Simulation summary

Within HSE06 (partly with r2SCAN force constants) + T-matrix and Boltzmann transport, a substitutional F impurity at the O site in α-gallium oxide (No. 167) (+1 charge state, 1 × 10²⁰ defects per cm³, excluding phonon scattering by free carriers) (remark: the same calculation in r2SCAN missed its lab check on dopants that give free carriers) is found to have a mean rate of pure mass-difference scattering of phonons by defects at 1.5 THz of 0.00040 ns⁻¹, a mean rate of pure mass-difference scattering of phonons by defects at 2 THz of 0.0012 ns⁻¹, a mean rate of pure mass-difference scattering of phonons by defects at 3 THz of 0.0055 ns⁻¹, a mean rate of pure mass-difference scattering of phonons by defects at 4 THz of 0.012 ns⁻¹, a mean rate of pure mass-difference scattering of phonons by defects at 6 THz of 0.011 ns⁻¹ and a mean rate of pure mass-difference scattering of phonons by defects at 8 THz of 0.94 ns⁻¹.
Within PBEsol (partly with r2SCAN force constants) + T-matrix and Boltzmann transport, a substitutional I impurity at the C site in 4H-silicon carbide (4H, hex. C site, net charge +3, 1E+20 defects/cc, excl. free-carrier scattering) (remark: the same calculation in r2SCAN missed its lab check on dopants that give free carriers; from a small supercell, whose images affect the defect strongly) is found to have a mean rate of pure mass-difference scattering of phonons by defects at 2 THz of 1.9 ns⁻¹, a mean rate of pure mass-difference scattering of phonons by defects at 3 THz of 17 ns⁻¹, a mean rate of pure mass-difference scattering of phonons by defects at 4 THz of 160 ns⁻¹, a mean rate of pure mass-difference scattering of phonons by defects at 6 THz of 190 ns⁻¹, a mean rate of pure mass-difference scattering of phonons by defects at 8 THz of 69 ns⁻¹ and a mean rate of pure mass-difference scattering of phonons by defects at 12 THz of 84 ns⁻¹.
Within r2SCAN + T-matrix and Boltzmann transport, a substitutional Sb impurity at the B site in zinc-blende boron phosphide (No. 216) (neutral defects at 1e20 cm⁻³) (remark: this method missed its lab check; rough, as its electronic state depends on the k-points) is found to have a mean rate of pure mass-difference scattering of phonons by defects at 1.5 THz of 0.54 ns⁻¹, a mean rate of pure mass-difference scattering of phonons by defects at 2 THz of 2.1 ns⁻¹, a mean rate of pure mass-difference scattering of phonons by defects at 3 THz of 22 ns⁻¹, a mean rate of pure mass-difference scattering of phonons by defects at 4 THz of 310 ns⁻¹, a mean rate of pure mass-difference scattering of phonons by defects at 6 THz of 120 ns⁻¹ and a mean rate of pure mass-difference scattering of phonons by defects at 8 THz of 75 ns⁻¹.
Within HSE06 (partly with r2SCAN force constants) + T-matrix and Boltzmann transport, a substitutional Ge impurity at the Si site in beta-silicon nitride (1×10²⁰ cm⁻³ defects in the -2 charge state, Ge displaced on relaxation into an interstitial–vacancy-like pair, without phonon–carrier scattering) (remark: the same calculation in r2SCAN missed its lab check on dopants that give free carriers; this method makes the pure crystal's conductivity far too high) is found to have a mean rate of pure mass-difference scattering of phonons by defects at 2 THz of 0.37 ns⁻¹, a mean rate of pure mass-difference scattering of phonons by defects at 3 THz of 3.0 ns⁻¹, a mean rate of pure mass-difference scattering of phonons by defects at 4 THz of 9.1 ns⁻¹, a mean rate of pure mass-difference scattering of phonons by defects at 6 THz of 85 ns⁻¹, a mean rate of pure mass-difference scattering of phonons by defects at 8 THz of 75 ns⁻¹ and a mean rate of pure mass-difference scattering of phonons by defects at 12 THz of 50 ns⁻¹.
Within HSE06 (partly with r2SCAN force constants) + T-matrix and Boltzmann transport, Ge on Ga's site in wurtzite GaN (P63mc) (charge +1, no free-carrier scattering, 1e20 defects/cm³) (remark: the same calculation in r2SCAN missed its lab check on dopants that give free carriers) is found to have a mean rate of pure mass-difference scattering of phonons by defects at 1 THz of 7.6e-05 ns⁻¹, a mean rate of pure mass-difference scattering of phonons by defects at 1.5 THz of 0.00040 ns⁻¹, a mean rate of pure mass-difference scattering of phonons by defects at 2 THz of 0.0014 ns⁻¹, a mean rate of pure mass-difference scattering of phonons by defects at 3 THz of 0.0088 ns⁻¹, a mean rate of pure mass-difference scattering of phonons by defects at 4 THz of 0.050 ns⁻¹ and a mean rate of pure mass-difference scattering of phonons by defects at 6 THz of 0.24 ns⁻¹.
Within PBEsol (partly with r2SCAN force constants) + T-matrix and Boltzmann transport, Sc on In's site in zinc-blende InP (F-43m) (neutral, 1e20 defects/cm³) (remark: the same calculation in r2SCAN missed its lab check) is found to have a mean rate of pure mass-difference scattering of phonons by defects at 0.5 THz of 0.021 ns⁻¹, a mean rate of pure mass-difference scattering of phonons by defects at 1 THz of 0.42 ns⁻¹, a mean rate of pure mass-difference scattering of phonons by defects at 1.5 THz of 3.6 ns⁻¹, a mean rate of pure mass-difference scattering of phonons by defects at 2 THz of 23 ns⁻¹ and a mean rate of pure mass-difference scattering of phonons by defects at 3 THz of 36 ns⁻¹.
Within r2SCAN + T-matrix and Boltzmann transport, substitutional Li in diamond cubic silicon (1 × 10^20 defects per cm^3, each with charge -1 and 2 unpaired electrons, no phonon scattering by free carriers) (remark: this method missed its lab check on dopants that give free carriers; leaves out scattering by the defect's spin or reorientation; rough, as its electronic state depends on the k-points; rough, as an atom is too loosely held to be harmonic) is found to have a mean rate of pure mass-difference scattering of phonons by defects at 1 THz of 0.014 ns⁻¹, a mean rate of pure mass-difference scattering of phonons by defects at 1.5 THz of 0.074 ns⁻¹, a mean rate of pure mass-difference scattering of phonons by defects at 2 THz of 0.24 ns⁻¹, a mean rate of pure mass-difference scattering of phonons by defects at 3 THz of 1.5 ns⁻¹, a mean rate of pure mass-difference scattering of phonons by defects at 4 THz of 8.3 ns⁻¹ and a mean rate of pure mass-difference scattering of phonons by defects at 6 THz of 37 ns⁻¹.
Within HSE06 (partly with r2SCAN force constants) + T-matrix and Boltzmann transport, a substitutional O impurity at the P site in cubic gallium phosphide (+1 charge state, 1 × 10²⁰ defects per cm³, excluding phonon scattering by free carriers) (remark: the same calculation in r2SCAN missed its lab check on dopants that give free carriers) is found to have a mean rate of pure mass-difference scattering of phonons by defects at 0.5 THz of 0.00040 ns⁻¹, a mean rate of pure mass-difference scattering of phonons by defects at 1 THz of 0.0068 ns⁻¹, a mean rate of pure mass-difference scattering of phonons by defects at 1.5 THz of 0.038 ns⁻¹, a mean rate of pure mass-difference scattering of phonons by defects at 2 THz of 0.14 ns⁻¹ and a mean rate of pure mass-difference scattering of phonons by defects at 3 THz of 1.4 ns⁻¹.
P on O's site in α-Al2O3 (R-3c) (charge +5, P relaxed off the site, like an interstitial beside a vacancy, no free-carrier scattering, 1e20 defects/cm³) was studied in HSE06 (partly with r2SCAN force constants) + T-matrix and Boltzmann transport (remark: the same calculation in r2SCAN missed its lab check on dopants that give free carriers), where its mean rate of pure mass-difference scattering of phonons by defects at 2 THz equals 0.022 ns⁻¹, its mean rate of pure mass-difference scattering of phonons by defects at 3 THz equals 0.12 ns⁻¹, its mean rate of pure mass-difference scattering of phonons by defects at 4 THz equals 0.43 ns⁻¹, its mean rate of pure mass-difference scattering of phonons by defects at 6 THz equals 3.2 ns⁻¹, its mean rate of pure mass-difference scattering of phonons by defects at 8 THz equals 11 ns⁻¹ and its mean rate of pure mass-difference scattering of phonons by defects at 12 THz equals 26 ns⁻¹.
Substitutional Sb in C (carbon) (No. 227) (charge 0, 1 unpaired e⁻, defect conc. 1E20/cm³) was studied in HSE06 (partly with r2SCAN force constants) + T-matrix and Boltzmann transport (remark: the same calculation in r2SCAN missed its lab check; leaves out scattering by the defect's spin or reorientation; rough, as its electronic state depends on the k-points; the force constants are rough), where its mean rate of pure mass-difference scattering of phonons by defects at 4 THz equals 6.2 ns⁻¹, its mean rate of pure mass-difference scattering of phonons by defects at 6 THz equals 110 ns⁻¹, its mean rate of pure mass-difference scattering of phonons by defects at 8 THz equals 950 ns⁻¹, its mean rate of pure mass-difference scattering of phonons by defects at 12 THz equals 110 ns⁻¹, its mean rate of pure mass-difference scattering of phonons by defects at 16 THz equals 61 ns⁻¹ and its mean rate of pure mass-difference scattering of phonons by defects at 24 THz equals 75 ns⁻¹.
Within HSE06 (partly with r2SCAN force constants) + T-matrix and Boltzmann transport, a substitutional Mg impurity at the Zn site in wurtzite zinc oxide (No. 186) (neutral defects at 1e20 cm⁻³) (remark: the same calculation in r2SCAN missed its lab check) is found to have a mean rate of pure mass-difference scattering of phonons by defects at 1.5 THz of 0.28 ns⁻¹, a mean rate of pure mass-difference scattering of phonons by defects at 2 THz of 0.86 ns⁻¹, a mean rate of pure mass-difference scattering of phonons by defects at 3 THz of 6.3 ns⁻¹ and a mean rate of pure mass-difference scattering of phonons by defects at 4 THz of 21 ns⁻¹.
A substitutional Cu impurity at the Al site in AlSb (aluminum antimonide) (No. 216) (-2 charge state, 1 × 10²⁰ defects per cm³, excluding phonon scattering by free carriers) was studied in r2SCAN + T-matrix and Boltzmann transport (remark: this method missed its lab check on dopants that give free carriers), where its mean rate of pure mass-difference scattering of phonons by defects at 0.5 THz equals 0.0063 ns⁻¹, its mean rate of pure mass-difference scattering of phonons by defects at 1 THz equals 0.14 ns⁻¹, its mean rate of pure mass-difference scattering of phonons by defects at 1.5 THz equals 2.0 ns⁻¹, its mean rate of pure mass-difference scattering of phonons by defects at 2 THz equals 7.9 ns⁻¹ and its mean rate of pure mass-difference scattering of phonons by defects at 3 THz equals 5.0 ns⁻¹.
Within PBEsol (partly with r2SCAN force constants) + T-matrix and Boltzmann transport, Nb on Ga's site in zinc-blende GaAs (F-43m) (neutral, 2 unpaired electrons, 1e20 defects/cm³) (remark: the same calculation in r2SCAN missed its lab check; leaves out scattering by the defect's spin or reorientation; from a small supercell, whose images affect the defect strongly) is found to have a mean rate of pure mass-difference scattering of phonons by defects at 0.5 THz of 0.0016 ns⁻¹, a mean rate of pure mass-difference scattering of phonons by defects at 1 THz of 0.035 ns⁻¹, a mean rate of pure mass-difference scattering of phonons by defects at 1.5 THz of 0.42 ns⁻¹, a mean rate of pure mass-difference scattering of phonons by defects at 2 THz of 3.6 ns⁻¹, a mean rate of pure mass-difference scattering of phonons by defects at 3 THz of 3.4 ns⁻¹ and a mean rate of pure mass-difference scattering of phonons by defects at 4 THz of 0.79 ns⁻¹.
A substitutional H impurity at the O site in wurtzite beryllium oxide (No. 186) (+1 charge state, 1 × 10²⁰ defects per cm³, excluding phonon scattering by free carriers) was studied in PBEsol (partly with r2SCAN force constants) + T-matrix and Boltzmann transport (remark: the same calculation in r2SCAN missed its lab check on dopants that give free carriers), where its mean rate of pure mass-difference scattering of phonons by defects at 3 THz equals 0.13 ns⁻¹, its mean rate of pure mass-difference scattering of phonons by defects at 4 THz equals 0.39 ns⁻¹, its mean rate of pure mass-difference scattering of phonons by defects at 6 THz equals 1.7 ns⁻¹, its mean rate of pure mass-difference scattering of phonons by defects at 8 THz equals 4.7 ns⁻¹, its mean rate of pure mass-difference scattering of phonons by defects at 12 THz equals 30 ns⁻¹ and its mean rate of pure mass-difference scattering of phonons by defects at 16 THz equals 51 ns⁻¹.
Within r2SCAN + T-matrix and Boltzmann transport, O on N's site in BN (F-43m) (charge +1, no free-carrier scattering, 1e20 defects/cm³) (remark: this method missed its lab check on dopants that give free carriers) is found to have a mean rate of pure mass-difference scattering of phonons by defects at 3 THz of 0.00056 ns⁻¹, a mean rate of pure mass-difference scattering of phonons by defects at 4 THz of 0.0018 ns⁻¹, a mean rate of pure mass-difference scattering of phonons by defects at 6 THz of 0.0099 ns⁻¹, a mean rate of pure mass-difference scattering of phonons by defects at 8 THz of 0.034 ns⁻¹, a mean rate of pure mass-difference scattering of phonons by defects at 12 THz of 0.24 ns⁻¹ and a mean rate of pure mass-difference scattering of phonons by defects at 16 THz of 1.2 ns⁻¹.
Within PBEsol (partly with r2SCAN force constants) + T-matrix and Boltzmann transport, a substitutional vanadium impurity at the Mg site in B1 magnesium oxide (charge q = 0, 2S = 3, n_def = 1×10²⁰ cm⁻³) (remark: the same calculation in r2SCAN missed its lab check; leaves out scattering by the defect's spin or reorientation) is found to have a mean rate of pure mass-difference scattering of phonons by defects at 2 THz of 0.14 ns⁻¹, a mean rate of pure mass-difference scattering of phonons by defects at 3 THz of 0.91 ns⁻¹, a mean rate of pure mass-difference scattering of phonons by defects at 4 THz of 4.4 ns⁻¹, a mean rate of pure mass-difference scattering of phonons by defects at 6 THz of 86 ns⁻¹, a mean rate of pure mass-difference scattering of phonons by defects at 8 THz of 38 ns⁻¹ and a mean rate of pure mass-difference scattering of phonons by defects at 12 THz of 16 ns⁻¹.
A substitutional Li impurity at the Hf site in monoclinic hafnium oxide (-3 charge state, 1 × 10²⁰ defects per cm³, excluding phonon scattering by free carriers) was studied in r2SCAN + T-matrix and Boltzmann transport (remark: this method missed its lab check on dopants that give free carriers; the host's anharmonic force constants fit less well than usual; rough, as an atom is too loosely held to be harmonic), where its mean rate of pure mass-difference scattering of phonons by defects at 1.5 THz equals 0.91 ns⁻¹, its mean rate of pure mass-difference scattering of phonons by defects at 2 THz equals 2.7 ns⁻¹, its mean rate of pure mass-difference scattering of phonons by defects at 3 THz equals 14 ns⁻¹, its mean rate of pure mass-difference scattering of phonons by defects at 4 THz equals 39 ns⁻¹, its mean rate of pure mass-difference scattering of phonons by defects at 6 THz equals 53 ns⁻¹ and its mean rate of pure mass-difference scattering of phonons by defects at 8 THz equals 15 ns⁻¹.
Within HSE06 (partly with r2SCAN force constants) + T-matrix and Boltzmann transport, Br on Ge's site in diamond-cubic Ge (Fd-3m) (charge +1, no free-carrier scattering, 1e20 defects/cm³) (remark: the same calculation in r2SCAN missed its lab check on dopants that give free carriers; rough, as its electronic state depends on the k-points; rough, as an atom is too loosely held to be harmonic) is found to have a mean rate of pure mass-difference scattering of phonons by defects at 0.5 THz of 0.00011 ns⁻¹, a mean rate of pure mass-difference scattering of phonons by defects at 1 THz of 0.0019 ns⁻¹, a mean rate of pure mass-difference scattering of phonons by defects at 1.5 THz of 0.014 ns⁻¹, a mean rate of pure mass-difference scattering of phonons by defects at 2 THz of 0.12 ns⁻¹, a mean rate of pure mass-difference scattering of phonons by defects at 3 THz of 0.33 ns⁻¹ and a mean rate of pure mass-difference scattering of phonons by defects at 4 THz of 0.17 ns⁻¹.
Within r2SCAN + T-matrix and Boltzmann transport, a substitutional Sn impurity at the As site in zinc-blende boron arsenide (-1 charge state, 1 × 10²⁰ defects per cm³, excluding phonon scattering by free carriers) (remark: this method missed its lab check on dopants that give free carriers) is found to have a mean rate of pure mass-difference scattering of phonons by defects at 1.5 THz of 0.088 ns⁻¹, a mean rate of pure mass-difference scattering of phonons by defects at 2 THz of 0.32 ns⁻¹, a mean rate of pure mass-difference scattering of phonons by defects at 3 THz of 2.9 ns⁻¹, a mean rate of pure mass-difference scattering of phonons by defects at 4 THz of 26 ns⁻¹, a mean rate of pure mass-difference scattering of phonons by defects at 6 THz of 26 ns⁻¹ and a mean rate of pure mass-difference scattering of phonons by defects at 8 THz of 26 ns⁻¹.
Within HSE06 (partly with r2SCAN force constants) + T-matrix and Boltzmann transport, a substitutional Cu impurity at the In site in bixbyite indium oxide (No. 206) (1×10²⁰ cm⁻³ of neutral defects at In(S6) sites, each with 2 unpaired electrons) (remark: the same calculation in r2SCAN missed its lab check; leaves out scattering by the defect's spin or reorientation) is found to have a mean rate of pure mass-difference scattering of phonons by defects at 0.5 THz of 0.0029 ns⁻¹, a mean rate of pure mass-difference scattering of phonons by defects at 1 THz of 0.045 ns⁻¹, a mean rate of pure mass-difference scattering of phonons by defects at 1.5 THz of 0.23 ns⁻¹, a mean rate of pure mass-difference scattering of phonons by defects at 2 THz of 0.77 ns⁻¹, a mean rate of pure mass-difference scattering of phonons by defects at 3 THz of 8.1 ns⁻¹ and a mean rate of pure mass-difference scattering of phonons by defects at 4 THz of 20 ns⁻¹.
A substitutional F impurity at the O site in monoclinic zirconia (No. 14) (3-fold O site, q = +1, 1e20 cm⁻³ defects, no phonon-carrier scattering) was studied in PBEsol (partly with r2SCAN force constants) + T-matrix and Boltzmann transport (remark: the same calculation in r2SCAN missed its lab check on dopants that give free carriers; the host's anharmonic force constants fit less well than usual), where its mean rate of pure mass-difference scattering of phonons by defects at 1.5 THz equals 0.00070 ns⁻¹, its mean rate of pure mass-difference scattering of phonons by defects at 2 THz equals 0.0025 ns⁻¹, its mean rate of pure mass-difference scattering of phonons by defects at 3 THz equals 0.022 ns⁻¹, its mean rate of pure mass-difference scattering of phonons by defects at 4 THz equals 0.36 ns⁻¹, its mean rate of pure mass-difference scattering of phonons by defects at 6 THz equals 2.0 ns⁻¹ and its mean rate of pure mass-difference scattering of phonons by defects at 8 THz equals 2.8 ns⁻¹.
A substitutional Na impurity at the In site in ZnInGaO4 (indium gallium zinc oxide) (No. 160) (ordered cell, defect charge -2, defect density 1e20 cm⁻³, scattering by free carriers not included) was studied in r2SCAN + T-matrix and Boltzmann transport (remark: this method missed its lab check on dopants that give free carriers; the change in the bonds probably reaches beyond the atoms calculated; the real, disordered material conducts heat much less well), where its mean rate of pure mass-difference scattering of phonons by defects at 0.5 THz equals 0.0095 ns⁻¹, its mean rate of pure mass-difference scattering of phonons by defects at 1 THz equals 0.14 ns⁻¹, its mean rate of pure mass-difference scattering of phonons by defects at 1.5 THz equals 0.69 ns⁻¹, its mean rate of pure mass-difference scattering of phonons by defects at 2 THz equals 1.5 ns⁻¹, its mean rate of pure mass-difference scattering of phonons by defects at 3 THz equals 12 ns⁻¹ and its mean rate of pure mass-difference scattering of phonons by defects at 4 THz equals 27 ns⁻¹.
Within HSE06 (partly with r2SCAN force constants) + T-matrix and Boltzmann transport, In on Al's site in wurtzite AlN (P63mc) (neutral, 1e20 defects/cm³) (remark: the same calculation in r2SCAN missed its lab check) is found to have a mean rate of pure mass-difference scattering of phonons by defects at 2 THz of 1.7 ns⁻¹, a mean rate of pure mass-difference scattering of phonons by defects at 3 THz of 15 ns⁻¹, a mean rate of pure mass-difference scattering of phonons by defects at 4 THz of 130 ns⁻¹, a mean rate of pure mass-difference scattering of phonons by defects at 6 THz of 150 ns⁻¹, a mean rate of pure mass-difference scattering of phonons by defects at 8 THz of 60 ns⁻¹ and a mean rate of pure mass-difference scattering of phonons by defects at 12 THz of 68 ns⁻¹.
Within HSE06 (partly with r2SCAN force constants) + T-matrix and Boltzmann transport, a substitutional La impurity at the Ge site in zinc-blende Ge0.5Si0.5 (ordered structure, charge state -1, off-center La resembling an interstitial–vacancy pair, free-carrier scattering neglected, defect concentration 1 × 10²⁰ cm⁻³) (remark: the same calculation in r2SCAN missed its lab check on dopants that give free carriers; from a small supercell, whose images affect the defect strongly; the real, disordered material conducts heat much less well; rough, as an atom is too loosely held to be harmonic) is found to have a mean rate of pure mass-difference scattering of phonons by defects at 0.5 THz of 0.0081 ns⁻¹, a mean rate of pure mass-difference scattering of phonons by defects at 1 THz of 0.16 ns⁻¹, a mean rate of pure mass-difference scattering of phonons by defects at 1.5 THz of 1.2 ns⁻¹, a mean rate of pure mass-difference scattering of phonons by defects at 2 THz of 8.3 ns⁻¹, a mean rate of pure mass-difference scattering of phonons by defects at 3 THz of 48 ns⁻¹ and a mean rate of pure mass-difference scattering of phonons by defects at 4 THz of 25 ns⁻¹.